Computed values

HSE06 gives a Sn vacancy adjacent to interstitial H in rutile SnO2 (P42/mnm, tetragonal) (remark: the host may rearrange around v_Sn–H_i(0); v_Sn–H_i can rearrange into a lower defect; the host may rearrange around v_Sn(-1); v_Sn can rearrange into a lower defect) a pairing energy ((V_{Sn}-H_{i})^0 from V_{Sn}^- + H_{i}^+, positive = bound) of 2.32 eV.